Computed values

| Crystal | Symmetry | Theory | Remark | Computed band-gap energy [eV] |
|---|---|---|---|---|
| ZnGa2ON2 | P3m1 | DD-r2SCANH with spin-orbit coupling | - | 3.04 |
| Nd4PdGa6Al6 | Im-3m | DFT (r2SCAN) | 4f levels left out | 0.00 |